Simulation summary

## monoclinic Ti2V4C5 [No. 12]
r2SCAN meta-GGA results
r2SCAN electron-phonon resistivity at 300 K in the lowest-resistivity direction: 22.26 μΩ-cm
resistivity anisotropy ρ_max/ρ_min (r2SCAN): 1.85
r2SCAN electron-phonon resistivity at 77 K in the Ziman approximation: 1.37 μΩ-cm
phonon-limited TCR at 300 K: 0.500 % per K
r2SCAN Drude scattering time τ at 300 K: 31.9 fs
r2SCAN plasma frequency: 2.34 eV

## tetragonal silicon disulfide [No. 98]
HSE06 hybrid DFT results
magnetization M: 0.00 μB/atom

## monoclinic Mn2Ge3O8(111) slab [No. 12]
r2SCAN+U results
surface formation energy: 1.03 J/m2

## rhombohedral Sc5Ti3N8 [No. 166]
r2SCAN meta-GGA results
phonon-limited resistivity at 300 K along the most conductive direction (r2SCAN, with any spin-orbit correction): 15.57 μΩ-cm

## monoclinic LiGe2Br5 [No. 12], window: 150 450
HSE06+D3 results
HSE06 phonon frequency ω of the strongest Raman-active mode with 150 < ω < 450 cm⁻¹: 157 1/cm
Raman scattering efficiency of the strongest peak in the 150–450 cm⁻¹ range (HSE06): 6862.7 10⁻⁹ per cm and steradian
sum of HSE06 scattering efficiencies of all Raman peaks from 150 to 450 cm⁻¹ excluding longitudinal optical phonons: 7420.1 10⁻⁹ per cm and steradian
area of the dominant Raman band in the 150–450 cm⁻¹ window normalised to the whole-spectrum area, from the HSE06 hybrid functional: 55 %
frequency of the highest optical mode at Γ calculated with the HSE06 hybrid functional, neglecting LO–TO splitting: 271 1/cm

## trigonal Al3Ti4N7 [No. 156], spin-orbit: if heavy
isotropic Eliashberg theory in r2SCAN results
isotropic Eliashberg T_c: 19.2 K

## monoclinic Al3Ti4Ta2NbO20 [No. 8]
r2SCAN meta-GGA results
magnetization M: 0.00 μB/atom

## HfO2 [Pbcn], temperature: 300
Boltzmann equation in PET-OMat, on a structure that the potential relaxed and DFT didn't results
relative weight of the Wigner coherence term in κ_lat at 300 K (BTE with an ML interatomic potential): 2.64 %
four-phonon scattering fraction for heat-carrying phonons at 300 K (BTE, MLIP): 3.9 %
MLIP-BTE mean free path Λ_50 at 50% thermal conductivity accumulation at 300 K: 38.9 nm
300 K lattice thermal conductivity (LTC) along a from the Peierls–Boltzmann equation using a machine-learned potential: 13.16 W/m-K
κ_ph,b (300 K, MLIP + BTE): 8.57 W/m-K
lattice thermal conductivity κ_L in the c direction at 300 K from the phonon BTE with a machine learning interatomic potential: 14.35 W/m-K
expt.: HfO2 (monoclinic, P21/c): thermal conductivity 1.14 W/(m K)

## BiNbO2(SeO3)2 [Aem2]
HSE06, on the structure from r2SCAN+rVV10, of the electrons alone, at long wavelengths results
HSE06 birefringence: 0.223
refractive index n (HSE06): 2.100

## monoclinic ScSnS3 [No. 12]
r2SCAN meta-GGA results
largest principal effective mass of holes: 1.04 m0
energy separation to the next band at the valence band maximum: 1.20 eV
minimum splitting between the top two valence bands near the VBM: 0.89 eV
depth of the highest opposite-spin valence state below the valence band maximum: 0.00 eV

## cubic HfIrSn(100) slab [No. 216]
r2SCAN meta-GGA results
surface formation energy: 1.70 J/m2

## rhombohedral IrPtSb3 [No. 148]
r2SCAN meta-GGA results
ΔH_f: -0.33 eV atom⁻¹